Calculated properties

formula & symmetry & case & method & result \\
\hline
hexagonal Ba2Al & P-62m & Sn incorporated on the Al sublattice (3-fold site), 11.1% Sn substitution & r²SCAN & lattice constant a 9.012 Å; lattice constant c 5.611 Å; mean distance from the doped site to its 3 nearest neighbours 3.480 Å; change in volume per atom 0.109 % \\
monoclinic MgPb4S4Se & C2/m & - & HSE06 & lattice constant a 13.78 Å; lattice constant b 4.142 Å; lattice constant c 10.32 Å; density 6.888 g/cm³; mean distance to the nearest neighbour 2.759 Å; β of the conventional cell 119.8 ° \\
tetragonal MnPd3Al4 & P4/mmm & - & PBEsol & lattice constant a 2.966 Å; lattice constant c 12.36 Å; density 7.363 g/cm³; mean distance to the nearest neighbour 2.589 Å; shortest distance between two atoms 2.526 Å \\
Fr2SnI4 & I4/mmm & - & HSE06 & lattice constant a 6.252 Å; lattice constant c 19.63 Å; density 4.642 g/cm³; mean distance to the nearest neighbour 3.364 Å; shortest distance between two atoms 3.126 Å \\
tetragonal MgCdHg6S8 & P-42m & - & HSE06 & lattice constant a 5.885 Å; lattice constant c 11.77 Å \\
orthorhombic InAlAs2 & Amm2 & - & r²SCAN & lattice constant a 16.07 Å; lattice constant b 5.306 Å; lattice constant c 5.972 Å \\
La3ScO6 & R-3 & - & r²SCAN & lattice constant a 10.01 Å; lattice constant c 11.43 Å \\
tetragonal Ru2IrCuAl2 & P4/mmm & - & r²SCAN & lattice constant a 2.964 Å; lattice constant c 8.965 Å \\
monoclinic HfTaSeTe3 & Pm & - & r²SCAN+rVV10 & lattice constant a 6.533 Å; lattice constant b 3.764 Å; lattice constant c 6.720 Å; density 8.254 g/cm³; mean distance to the nearest neighbour 2.719 Å; mean distance from Te to its 3 nearest neighbours 2.832 Å \\
Hf2MnRh & Fm-3m & - & PBEsol & lattice constant a 6.346 Å; density 13.38 g/cm³; mean distance to the nearest neighbour 2.748 Å; shortest distance between two atoms 2.748 Å \\
YZnNiGe2 & I-4m2 & La substituting for Y, 1 in 5 & r²SCAN & lattice constant a 4.054 Å; lattice constant c 10.38 Å; mean distance from the doped site to its 16 nearest neighbours 3.223 Å; change in volume per atom 1.768 % \\
tetragonal TaIr4Al5 & P4/mmm & Hf incorporated on the Ta sublattice, substituted fraction x = 1/4 & r²SCAN & lattice constant a 2.958 Å; lattice constant c 16.14 Å; mean distance from the doped site to its 12 nearest neighbours 2.913 Å; change in volume per atom 0.654 % \\
CTAS (Ca3Al3Si2TaO14) & - & - & HSE06 & lattice constant a 8.033 Å; lattice constant c 4.913 Å \\
D03 Cu3Al & - & Si incorporated on the Cu sublattice (next to 4 Al and 4 Cu), substituted fraction x = 1/24 & r²SCAN & lattice constant a 5.793 Å; mean distance from the doped site to its 8 nearest neighbours 2.528 Å; change in volume per atom 0.548 % \\
monoclinic LuPb2SbO6 & C2/m & - & r²SCAN & lattice constant a 10.00 Å; lattice constant b 5.817 Å; lattice constant c 5.886 Å \\
trigonal Ti3Co2Cu & P-3m1 & - & PBEsol & lattice constant a 4.186 Å; lattice constant c 5.172 Å; density 6.878 g/cm³; mean distance to the nearest neighbour 2.543 Å; shortest distance between two atoms 2.529 Å \\